formula; space group; case; theory; remark; result
a-InGaZnO4; -; O atom (neighbours Ga at 1.82 Å (which has 4 O), Zn at 2.04 Å (5 O), In at 2.10 Å (5 O)), defect-free, quenched sample 5; r²SCAN ΔSCF; "not checked against measurements; a learned potential made the glass"; core-level O 1s binding-energy shift (relative to its element's mean in the defect-free film) -0.19 eV
zircon-type HfSiO4; -; silicon on the hafnium site, charge -2, atom: O with 1 Si at 1.59 Å and 1 Hf at 2.06 Å, 2.6 Å from the defect; PBEsol ΔSCF on r²SCAN geometries; such values missed their lab check; core-level O 1s binding-energy shift (relative to the perfect crystal) -1.76 eV
a-HfO2/a-InGaZnO4 stack; -; "O atom (bonded to 1 Ga at 1.83 Å and 2 In at 2.02 to 2.21 Å; 2.8 Å from the defect's centre; 5.1 Å into the amorphous InGaZnO4 from the interface) at an O vacancy (charge +2; 5.2 Å into the amorphous InGaZnO4 from the interface) in a stack"; HSE06 ΔSCF; "atoms' shifts narrowly missed their lab check; one small model of the interface; includes a wider rearrangement of the stack; atoms move off their sites"; core-level O 1s binding-energy shift (relative to the mean line inside the amorphous InGaZnO4 without the defect) 0.18 eV
α-quartz SiO2; P3221; complex of a fluorine-for-oxygen substitution and a tin-for-silicon substitution, charge +1, atom: O with 1 Si at 1.63 Å and 1 Sn at 1.91 Å, 1.8 Å from the defect; r²SCAN ΔSCF; such values missed their lab check; "core-level O 1s binding-energy shift (relative to the perfect crystal) 0.53 eV; initial-state part of the O 1s shift (relative to the perfect crystal) 1.29 eV; final-state (screening) part of the O 1s shift (relative to the perfect crystal) -0.76 eV"
amorphous In-Zn-O with In:Zn = 1:5; -; "O atom (neighbours Zn at 1.94 Å (which has 4 O), Zn at 1.95 Å (4 O), Zn at 1.97 Å (3 O), Zn at 2.01 Å (3 O); 2.65 Å from the defect) at an O vacancy (charge 0; the missing O was bonded to 4 Zn; nearest metals Zn at 1.5 Å, Zn at 1.8 Å, Zn at 2.0 Å, Zn at 2.4 Å and Zn at 3.2 Å)"; LAK ΔSCF on r²SCAN geometries; "not checked against measurements; a learned potential made the glass"; core-level O 1s binding-energy shift (relative to its element's mean in the defect-free film) 0.15 eV
amorphous In-Zn-O with In:Zn = 1:1; -; "hydroxyl's O at interstitial H (charge -1; with two electrons trapped on metals)"; LAK ΔSCF on r²SCAN geometries; "a learned potential made the glass; without the cell's charged background, about 0.2 eV higher per unit of positive charge; most sites may ionize in a larger cell; some sites aren't minima in HSE06; most sites include a lasting rearrangement of the glass; most sites are probably less stable than at charge +1"; "core-level O 1s binding-energy shift (relative to its element's mean in the defect-free film, mean over 16 sites) 1.18 eV; core-level O 1s binding-energy shift (relative to its element's mean in the defect-free film, lowest of 16 sites) 0.19 eV; core-level O 1s binding-energy shift (relative to its element's mean in the defect-free film, highest of 16 sites) 1.93 eV; core-level O 1s binding-energy shift (relative to its element's mean in the defect-free film, mean over the 6 sites where it's bonded to 2 In and 1 Zn) 1.12 eV; core-level O 1s binding-energy shift (relative to its element's mean in the defect-free film, mean over the 5 sites where it's bonded to 3 In) 1.52 eV"
α-Al2O3; R-3c; interstitial gold, charge +1, atom: O with 3 Al at 1.77 to 1.87 Å, 1 Au at 2.03 Å and 1 O at 2.29 Å, 2.0 Å from the defect; PBEsol ΔSCF on r²SCAN geometries; such values missed their lab check; core-level O 1s binding-energy shift (relative to the perfect crystal) -0.33 eV
orthorhombic Hf0.5Zr0.5O2 thin film between (111)-oriented TiN electrodes, with 5.6 additional oxygen atoms per square nanometer; -; "O atom (bonded to 1 Al at 2.14 Å, 2 Ti at 2.19 to 2.42 Å and 2 Hf at 2.20 to 2.32 Å; bonded to the added Al; 1.4 Å outside the electrode's outer plane that the polarization points towards) at Al on Ti's site (in the electrode's outer plane that the polarization points towards) in a stack"; r²SCAN ΔSCF; "atoms' shifts narrowly missed their lab check; one small model of the interface; the oxide has a head-to-head domain wall; the shift's zero is unsure by a few tenths of an eV"; core-level O 1s binding-energy shift (relative to the mean line 3 to 5.5 Å from the metal in the orthorhombic Hf0.5Zr0.5O2 without the defect) 0.13 eV